We ran CCSD(T)//ωB97X-D3(BJ) on the gas-phase dissociative electron attachment e⁻ + Ni(CO)2(CNMe) → Ni(CO)(CNMe)⁻ + CO (CNMe: methyl isocyanide) (remark: not checked against measurements; some of this molecule's thresholds have a large triples correction; spin-contaminated) and found that its thermochemical onset at 0 K is 1.22 eV.
We ran B2GP-PLYP-D3(BJ)//ωB97X-D3(BJ) on the gas-phase ion-pair formation e⁻ + LaCl3(thf) → LaCl3⁻ + THF⁺ + e⁻ (thf: tetrahydrofuran) (remark: not checked against measurements) and found that its thermochemical onset at 0 K is 9.35 eV.
We ran r2SCAN-D4//ωB97X-D3(BJ) on the gas-phase dissociative ionization e⁻ + Pt(NH2)(acac) → Pt(acac)⁺ + NH2 + 2 e⁻ (acac: acetylacetonato) (remark: not checked against measurements) and found that its thermochemical onset at 0 K is 10.58 eV.
When the dipolar dissociation (DD) channel e⁻ + TiCl4(OH2) → Cl⁻ + [TiCl3(OH2)]⁺ + e⁻ (gas phase) is calculated with CCSD(T)//ωB97X-D3(BJ) (remark: not checked against measurements; some of this molecule's thresholds have a large triples correction), the thermochemical onset at 0 K is 7.27 eV.
We ran PBE0-D3(BJ)//ωB97X-D3(BJ) on the gas-phase dissociative electron attachment e⁻ + TeH(OtBu) → TeH⁻ + OtBu (remark: not checked against measurements) and found that its thermochemical onset at 0 K is -0.01 eV.
When the gas-phase ion-pair formation e⁻ + Y(NH2)(NEtMe)2 → Y(NH2)(NEtMe)⁻ + NEtMe⁺ (rearranged) + e⁻ is calculated with B2GP-PLYP-D3(BJ)//ωB97X-D3(BJ) (remark: not checked against measurements), the thermochemical onset at 0 K is 8.08 eV.
We ran ωB97M-V//ωB97X-D3(BJ) on Nb(i-C3H7)F4(g) + e⁻ → NbF4⁻(g) + i-C3H7(g) (remark: not checked against measurements) and found that its thermochemical onset at 0 K is 0.40 eV.
We ran B2GP-PLYP-D3(BJ)//ωB97X-D3(BJ) on the gas-phase dissociative ionization e⁻ + Co(CF3)(CO)3 → Co(CO)3⁺ + CF3 + 2 e⁻ (remark: not checked against measurements; a ground state's spin is unsure) and found that its thermochemical onset at 0 K is 9.92 eV.
When the gas-phase dissociative ionization e⁻ + Te(NH2)(OtBu) → Te(NH2)⁺ + OtBu + 2 e⁻ is calculated with r2SCAN-D4//ωB97X-D3(BJ) (remark: not checked against measurements; a ground state's spin is unsure), the thermochemical onset at 0 K is 10.28 eV.
We ran B2GP-PLYP-D3(BJ)//ωB97X-D3(BJ) on the gas-phase ion-pair formation e⁻ + SePh2 → SePh⁻ + Ph⁺ + e⁻ (remark: not checked against measurements) and found that its thermochemical onset at 0 K is 9.09 eV.
We ran r2SCAN-D4//ωB97X-D3(BJ) on the gas-phase ion-pair formation e⁻ + MoO2Cl2(thf) → MoO2Cl2⁻ + THF⁺ + e⁻ (thf: tetrahydrofuran) (remark: not checked against measurements) and found that its thermochemical onset at 0 K is 7.04 eV.
We ran r2SCAN-D4//ωB97X-D3(BJ) on the gas-phase dissociative electron attachment e⁻ + Sc(NH2)(OEt)2 → Sc(NH2)(OEt)⁻ + OEt (remark: not checked against measurements; a structure keeps a stray imaginary mode) and found that its thermochemical onset at 0 K is 4.32 eV.
We ran CCSD(T)//ωB97X-D3(BJ) on NbCl4(PH3)⁻ formation by electron attachment to gas-phase NbCl5(PH3) with loss of a neutral chlorine atom (remark: not checked against measurements; a large triples correction) and found that its thermochemical onset at 0 K is 0.39 eV.
When the gas-phase ion-pair formation e⁻ + NbF4(NEtMe) → NbF3(NEtMe)⁺ + F⁻ + e⁻ is calculated with ωB97M-V//ωB97X-D3(BJ) (remark: not checked against measurements), the thermochemical onset at 0 K is 8.77 eV.
When the gas-phase dissociative ionization e⁻ + TeCl(NHtBu) → TeCl⁺ + NHtBu + 2 e⁻ is calculated with CCSD(T)//ωB97X-D3(BJ) (remark: not checked against measurements), the thermochemical onset at 0 K is 11.14 eV.
When the gas-phase dissociative ionization e⁻ + ScH(NMe2)2 → ScH(NMe2)⁺ + NMe2 + 2 e⁻ is calculated with B2GP-PLYP-D3(BJ)//ωB97X-D3(BJ) (remark: not checked against measurements), the thermochemical onset at 0 K is 9.74 eV.
We ran B2GP-PLYP-D3(BJ)//ωB97X-D3(BJ) on the gas-phase dissociative electron attachment e⁻ + Se(NEtMe)2 → Se(NEtMe) + NEtMe⁻ (remark: not checked against measurements) and found that its thermochemical onset at 0 K is 1.17 eV.
When the gas-phase dissociative ionization e⁻ + Y(NH2)(OEt)2 → Y(OEt)2 + NH2⁺ + 2 e⁻ is calculated with ωB97M-V//ωB97X-D3(BJ) (remark: not checked against measurements), the thermochemical onset at 0 K is 15.21 eV.
When the gas-phase ion-pair formation e⁻ + CoCp(PF3) → CoCp⁺ + PF3⁻ + e⁻ is calculated with PBE0-D3(BJ)//ωB97X-D3(BJ) (remark: not checked against measurements), the thermochemical onset at 0 K is 8.74 eV.
When the gas-phase dissociative ionization e⁻ + MoO2Cl(NMe2) → MoO2Cl⁺ + NMe2 + 2 e⁻ is calculated with CCSD(T)//ωB97X-D3(BJ) (remark: not checked against measurements; some of this molecule's thresholds have a large triples correction), the thermochemical onset at 0 K is 13.06 eV.
We ran CCSD(T)//ωB97X-D3(BJ) on the gas-phase dissociative ionization e⁻ + SiCl3(OSiMe3) → SiCl3⁺ + OSiMe3 + 2 e⁻ (remark: not checked against measurements) and found that its thermochemical onset at 0 K is 13.84 eV.
When the gas-phase dissociative electron attachment e⁻ + SiCl2(py) → SiCl(py)⁻ + Cl (py: pyridine) is calculated with CCSD(T)//ωB97X-D3(BJ) (remark: not checked against measurements), the thermochemical onset at 0 K is 3.16 eV.
When the gas-phase dissociative electron attachment e⁻ + AsMe2(SiMe3) → AsMe2 + SiMe3⁻ is calculated with CCSD(T)//ωB97X-D3(BJ) (remark: not checked against measurements), the thermochemical onset at 0 K is 1.93 eV.
We ran r2SCAN-D4//ωB97X-D3(BJ) on the gas-phase ion-pair formation e⁻ + SiF(NMe2)3 → SiF(NMe2)2⁻ + NMe2⁺ (rearranged) + e⁻ (remark: not checked against measurements) and found that its thermochemical onset at 0 K is 8.80 eV.